First-principles data

When Hg2CdTeSe2 (Cmc21) is calculated with r2SCAN + spin-orbit coupling (remark: The undoped crystal's own electrons and holes change the coefficient by 10 μV/K or more up to 10¹⁹ per cm³ at 300 K, up to 10²⁰ at 600 K and up to 10²⁰ at 900 K, and the second set's often at heavier doping and lower temperature too. Those values, of which some even have their sign reversed, hang on the gap, and on giving electrons and holes the same relaxation time. r2SCAN usually makes a gap too narrow. HSE06 gives these bands a gap of 0.29 eV), the intrinsic σ/τ along c at 300 K is 0.43 ×10¹⁸ per Ω m s, the intrinsic σ/τ along c at 600 K is 1.3 ×10¹⁸ per Ω m s and the intrinsic σ/τ along c at 900 K is 2.5 ×10¹⁸ per Ω m s.
We ran r2SCAN + spin-orbit coupling on n-type carriers in AlPO₄ (#4) and found that its Seebeck coefficient (1e+18 cm⁻³ doping, 600 K) is -510 uV/K, its Seebeck coefficient (1e+19 cm⁻³ doping, 600 K) is -313 uV/K and its Seebeck coefficient (1e+20 cm⁻³ doping, 600 K) is -135 uV/K.
When YFeTeO₆ (#163) is calculated with r2SCAN+U, the root-mean-square displacement of Y along one axis at 298 K is 0.069 angstrom, the root-mean-square displacement of Fe along one axis at 298 K is 0.069 angstrom, the root-mean-square displacement of Te along one axis at 298 K is 0.056 angstrom and the root-mean-square displacement of O along one axis at 298 K is 0.078 angstrom.
When Al₄CO₄ (#36) is calculated with r2SCAN meta-GGA, the thermal pressure coefficient along the a axis at 300 K is 1.1 MPa/K, the ∂P_b/∂T at constant strain at 300 K is 0.59 MPa/K and the compressive thermal stress along c per unit temperature rise in a fixed cell at 300 K is 0.77 MPa/K.